Computed values

| Compound | Case | Theory | Remark | Transition level above valence band of amorphous InGaZnO4 (+5/+4) [eV] |
|---|---|---|---|---|
| C on O's site near the interface of amorphous SiO2 on amorphous InGaZnO4 (model 2) | 3.4 Å into the amorphous InGaZnO4 from interface 2 | hybrid DFT (HSE06) | one site in one model; a metastable level; the defect moves or rebonds away from this site; includes a wider rearrangement of the stack; an unsure charge correction; its depth differs with its charge; this method missed its lab check | 1.07 |